First-principles data

β-Ge3N4 (P63/m), (10-10) surface, 13.9 Å film
functional: TM
remark: doubtful: it includes the strain energy of another functional's geometry
surface energy γ: 1.7 J m⁻²

Sn3Ge4 (Cm), point defect V_Sn⁰ (site 1 of 6), supercell of 42 atoms, under germanium-rich conditions
functional: BEEF-vdW
remark: doubtful: it includes the strain energy of another functional's geometry
ΔE_f: -0.2 eV

IrSF (P3m1), sheet, 2 layers
functional: HSE06+D3(BJ)
remark: doubtful
ionisation energy: 5.7 eV

Co2NiCu2 (I4mm), (110) facet, 5.2 Å slab
functional: PBEsol
surface energy γ: 2.5 J m⁻²